compound & symmetry & system & theory & magnetic moment [μB per atom] & lab value \\
\hline
TaMn2Al & Fm-3m & - & LDA & 0.48 & - \\
BaRhPdSb2 & - & (100) surface slab, thickness: approx. 9 Å, indexing: ordered cell, substitution: Co for outermost Rh & r2SCAN & 0.15 & - \\
TlCdCrCl6 & P312 & (11-20) facet, t_film = 13.0 Å & PBEsol & 0.33 & - \\
GdFeSi & P4/nmm & - & BEEF-vdW & 2.48 & saturation moment per atom = 2.37 μB (PbFCl type) \\